DFT results

- RhCr2 [Fd-3m, cubic], Mn atom occupying a Cr lattice site, substitution level 1/16: DFT (PBEsol) substitution energy E_sub -0.07 eV